DFT results

monoclinic Mn5O8 [C2/m, monoclinic] (start: r²SCAN) was studied in G0W0@r²SCAN, where its r2SCAN+G0W0 band gap equals 2.05 eV, its spin-conserving Eg^dir (G0W0/r²SCAN) equals 2.20 eV, its CBM spin splitting (G0W0, r²SCAN starting point) equals 0.00 eV and its exchange splitting of the valence band maximum from G₀W₀ on top of r²SCAN equals 0.00 eV.